Al3Ga5Te2Se2S4 (space group P1) was studied in DFT-PBE, where its enthalpy of mixing ΔH$_{mix}$ from the Pm end members Al$_{4}$TeSeS$_{2}$ and Ga$_{4}$TeSeS$_{2}$ equals -20.93 meV per atom.